Calculated properties

Formula & Symmetry & System & Method & WF [eV] \\
\hline
ZrNbGa(100) slab & I4/mmm & 9.6 Å film & v2-sregTM & 3.83 \\
SrRuIrSi₂(100) slab & I-4m2 & 12.5 Å film & HSE & 3.92 \\